First-principles data

Compound & System & Functional & Net spin on the atom (in its Voronoi cell) [electrons] \\
\hline
baddeleyite-type HfO₂ & Al–W defect pair (Al_{Hf}–W_{Hf}), charge -1, spin 1, about C1 symmetry, nucleus: W with 7 O at 2.04 to 2.20 Å, part of the defect and with the most spin & DD-PBE0 on HSE06 geometries & 1.507 \\